Calculated properties

HfCp(NMe2)3 adsorbed on bare β-Mo2N(001), coverage 0.69 per nm², intact; vdW-DF2 (remark: the same calculation in r2SCAN+rVV10 missed its lab check; the surface is metastable, as it has a lower form); adsorption energy E_ads (negative = exothermic) -1.60 eV
tetragonal AlTiN2 (I41/amd), interstitial hydrogen atom, most stable site, H taken from H2 gas; PBEsol on rescaled r2SCAN geometries (remark: not checked against measurements); energy of solution ΔE_sol (ZPE not included) 2.31 eV; solution energy with zero-point vibrational energy (ZPVE) evaluated at the r2SCAN level 2.46 eV
glassy Hf2Si2O5N2, reaction Si-N + NH3 → Si-NH2 + H-N of one molecule with one Si-N bond, lowest found in a search over such bonds; PBE0-D3(BJ) on r2SCAN+rVV10 geometries (remark: barely checked against measurements; a learned potential made the glass; probably about 0.2 eV too low, to judge by coupled cluster on molecules; the search is unsure in glasses with a metal; a higher saddle may lie on the way); energy of the transition state with respect to the separated reactants (free molecule and glass) -0.27 eV
the reaction AlH2Cl* → AlHCl* + H* on Mo(110); RPBE//rev-vdW-DF2 (remark: this method puts whole depositions too far uphill); reaction energy at infinite separation of the adsorbed species -0.25 eV